Simulation summary

Al5 As1 Ga3 P7 (space group #160), -1.5% (0001) biaxial strain by MACE-MPA-0 (machine-learned potential) -> mean atomic volume 21 Å^3/atom
Be2 S3 Te2 Zn3 (space group #160), sheared by +3.6% between the [0001] and [1-100] axes by r²SCAN+SOC -> CBM effective mass 0.23 m_e
Mg1 Ni8 (space group #139) by HISS -> density of states within about 0.2 eV of the Fermi energy 0.246 states/eV per atom, spin polarisation near the Fermi level -10.58 %, maximum site-projected spin moment 0.940 μB
Ga2 N7 Sc3 Y2 (space group #160) by DFT (PBEsol) -> mean atomic volume 12 Å^3/atom
Cd6 S5 Te1 (space group #5) by LAK (remark: doubtful: it includes the strain energy of another functional's geometry) -> formation enthalpy -0.9 eV atom⁻¹
Ag3 Co3 Cu1 Ir1 (space group #115) by PET-OMat-S (machine-learned potential) -> elastic tensor component C$_{11}$ 155.9 GPa, elastic tensor component C$_{12}$ 157.2 GPa, elastic tensor component C$_{13}$ 138.3 GPa, elastic tensor component C$_{33}$ 186.9 GPa, elastic tensor component C$_{44}$ 50.43 GPa
monoclinic WO$_{3}$ (space group #14), +1% (010) biaxial strain by DFT (PBEsol) (remark: doubtful) -> hole effective mass (harmonic mean over directions) 1.784 m_e
Br3 Ge1 H4 N1 (space group #146) by r²SCAN+D3(BJ) (remark: doubtful: two programs disagree under rev-vdW-DF2) -> calculated lowest direct band-gap energy E$_{dir}$ 2.137 eV
Nb2 S1 Si1 Te1 (space group #156) by HSE06+D3(BJ) -> density of states within about 0.2 eV of the Fermi energy 0.235 states/eV per atom
Bi2Se3 (space group P31c), +1% biaxial strain in the (10-10) plane by r²SCAN+rVV10 -> CBM effective mass 0.26 m_e; vs experimental value: unstrained Bi2Se3 (R-3m): electron mass = 0.16 m_e (density-of-states, from transport, extrapolated to band edge)
Co2 Fe4 Ni1 Pd1 (space group #99), +1% strain applied along the [110] axis by DFT (PBEsol) -> density of states within about 0.2 eV of the Fermi energy 0.964 states/eV per atom, spin polarisation near the Fermi level -69.30 %, maximum site-projected spin moment 2.830 μB
Ga3 In1 Zn4 Zr8 (space group #71), -1.5% (010) biaxial strain by DFT (PBEsol) -> mean atomic volume 18 Å^3/atom